We ran ωB97M-V/SMD//B3LYP-D4 on the aqueous GeH(SiH₃)(OH)-SiH₃ + HF₂⁻ reaction (Ge–Si cleavage, SiGe cluster model) (3 further explicit waters, etchant at 1 mol/L, direct path with no adduct) (remark: this method missed its lab check; the change with temperature is unreliable; ωB97M-V's barriers for Ge and SiGe are far above those from measured etch rates) and found that its maximum Gibbs energy rise from the reactants or any minimum to a later transition state at 80 °C is 148.2 kJ/mol and its log10 of the pseudo-first-order Eyring rate constant per bond in s⁻¹ at 80 °C and 1 mol/L etchant is -9.1. We ran HSE06 ΔSCF on r2SCAN geometries on substitutional Ga on the Al site (Ga_{Al}) in α-Al₂O₃ (charge 0, atom: O with 3 Al at 1.85 to 1.97 Å and 1 Ga at 1.90 Å, 1.9 Å from the defect) (remark: such values missed their lab check) and found that its O 1s binding energy shift with respect to the pristine bulk is 0.07 eV. When the etch step (*Ge)2(*GeH)GeH + HF(g) + HF(g) → (*Ge)2(*GeH)GeF + HF(g) + H2(g) (HF replacing H, with a second HF as the proton's relay) on H-Ge(100) surface (2×1, 1 H on each dimer atom) (1.28 nm² cell) is calculated with HSE06-D3(BJ)//r2SCAN+rVV10 with a CCSD(T) cluster correction (remark: r2SCAN+rVV10 missed its lab check on barriers), the activation energy Ea with respect to the adsorbed reactant state is 1.48 eV, the TS energy relative to isolated reactants is 1.08 eV and the reverse barrier height measured from the adsorbed product state is 1.82 eV. When the reaction Si-O + HF → Si-F + H-O of one molecule with one Si-O bond in Si₄₀O₇₀ model of amorphous SiOₓ with x = 1.75 (at one 1.65 Å bond picked for a low transition state, with the attacked Si bonded to 3 O and 1 Si, and the leaving O to 2 Si at an angle of 135° to the bond) is calculated with PBE0-D3(BJ) on r2SCAN+rVV10 geometries (remark: the glass is a bond-switching model), the calculated electronic gap of the cell at k = 0 before the gas molecule enters is 6.54 eV, the calculated supercell band gap at Γ with the unreacted molecule nearby is 6.55 eV, the calculated electronic gap of the cell at k = 0 in the transition state (TS) is 6.57 eV and the calculated Γ-point band gap of the product supercell is 6.61 eV. We ran HSE06 on r2SCAN geometries on In2O3 (Ia-3) with Ge on 3.12% of the In sites (9.5×10²⁰ cm⁻³) (periodic array of neutral dopants, site beside 6 O, at the undoped r2SCAN lattice, site symmetry -3, no spin-orbit coupling) (remark: this method missed its lab check; another form is close in energy, and other methods may prefer it) and found that its calculated bandgap shift of the undoped host with the same number of added electrons and a uniform compensating background is -0.108 eV, its increase in the optical gap ΔEg,opt (undoped host, equal electron density in jellium) is 1.134 eV, its Drude effective mass of the pure host with as many conduction electrons on a homogeneous positive background is 0.368 m0 and its Drude plasma frequency of the pristine host with the same electron concentration and a uniform compensating background is 1.89 eV. We ran r2SCAN-D4//ωB97X-D3(BJ) on the reaction CHCl(g) + e⁻ → CH(g) + Cl⁻(g) (remark: not checked against measurements; a ground state's spin is unsure) and found that its 0 K thermochemical limit for the reaction is 0.75 eV. We ran r2SCAN+rVV10//rev-vdW-DF2 on the reaction CH3CCH2* → CH2CCH2* + H* on Al-terminated RuAl(100) (remark: the same calculation in rev-vdW-DF2 missed its lab check) and found that its activation energy (Ea) relative to the adsorbed reactant state is 1.48 eV. When the 1/2⟨111⟩ screw dislocation in W (Im-3m) (Burgers vector 1/2⟨111⟩, line along ⟨111⟩, dipole array with cores 24 Å apart) is calculated with GGA-PBEsol (remark: not checked against measurements), the dislocation core energy with the core cutoff radius set to b is 0.542 eV/Å, the E/L (core + elastic) is 1.518 eV/Å, the prelogarithmic energy factor is 0.600 eV/Å and the ΔV/L of the dislocation is 2.1 Å³/Å. We ran r²SCAN on an O atom (bonded to 1 Ga and 2 Zn; 3.85 Å from the defect) at an O vacancy (charge +2; the missing O was bonded to 1 Ga and 2 Zn; nearest metals Ga at 2.5 Å, Zn at 2.8 Å, Zn at 2.9 Å, In at 3.0 Å and Ga at 3.7 Å) in low-density non-crystalline InGaZnO₄ (mass density 4.75 g/cm³) (remark: such values missed their lab check; a learned potential made the glass) and found that its ¹⁷O quadrupole coupling C_Q (eQV_zz/h) is 4.46 MHz and its quadrupolar asymmetry is 0.85. When SrIn₃ (No. 194) (r2SCAN structure) is calculated with GGA-PBEsol, the average carrier speed at the Fermi level is 7.04 ×10⁵ m/s. When breakdown of CH₃NH₂ already adsorbed on Co/Si-terminated CoSi(100) into CH₃* and NH₂* is calculated with harmonic transition-state theory on r2SCAN+rVV10//rev-vdW-DF2 (remark: the same calculation in rev-vdW-DF2 missed its lab check on barriers; the energy of spin polarization is rev-vdW-DF2's; only an estimate, as no saddle converged; the slab's lower magnetic state isn't used), the log10 of the backward rate constant in site⁻¹ s⁻¹ at 300 °C and unit coverages is -6.8. When the reaction Hf(NEtMe)4 → HfC12H32N4(H)* (in which the surface's O-H bond parts, with what it took from the surface in brackets; Hf(NEtMe)4 = tetrakis(ethylmethylamido)hafnium) at a full inhibitor layer of acetic acid (bound by AcOH + OH* → C2H3O2* + H2O; 6.7 per nm²), less one molecule per cell, on non-crystalline HfO₂ with 6.7 surface OH groups per square nanometer (1.19 nm² cell) is calculated with ωB97M-V//r2SCAN+rVV10 (remark: not checked against measurements; one patch of a glass that a learned potential made), the ETS relative to the separated reactants is -0.34 eV, the shift of the transition-state energy by the inhibitor, inhibited less uninhibited surface, each at its best site is 1.31 eV and the ΔE, separated reactants → adsorbed products is -1.90 eV. We ran B3LYP-D4/C-PCM with no outer waters on [Zr(H₂PO₄)(OH)(H₂O)₆]²⁺ dissolved in water (dodecahedral, singlet, ligand bound by 1 phosphoryl O, protonated at phosphoryl O ×2; ligand, in any protonation state: phosphate) and found that its bond length from Zr to the ligand's phosphoryl O is 2.083 Å, its Zr–OH distance is 1.974 Å, its shortest Zr–O(water) distance is 2.268 Å and its longest Zr–OH2 bond length is 2.369 Å. When Ti in place of one Rh atom 2.2 Å below the stepped Rh(211) surface is calculated with r2SCAN+rVV10 on rescaled rev-vdW-DF2 geometries (remark: the same calculation in rev-vdW-DF2 missed its lab check on pure metals; the slab may have a lower magnetic state), the E_f(Ti_Rh) with respect to solid Ti and Rh is -2.90 eV and the energy of the impurity at this site relative to the same kind of site 4.5 Å deep (negative means more stable here) is -0.52 eV. When the reaction acac* → CH3C(O)CHC(CH2)O* + H* on Ni(111) (acac: acetylacetonate) is calculated with rev-vdW-DF2 (remark: this method missed its lab check), the activation energy (Ea) relative to the adsorbed reactant state is 0.72 eV. When the reactant complex of the gas-phase ligand exchange SiH(N(CH3)2)3 + Al(CH3)3 → Si(CH3)(N(CH3)2)3 + AlH(CH3)2 (singlet) is calculated with ωB97X-D3(BJ), the separation of the aluminum and hydrogen atoms between which the reaction forms a bond is 3.40 Å and the Al-H Mayer bond order (bond formed by the reaction) is 0.00.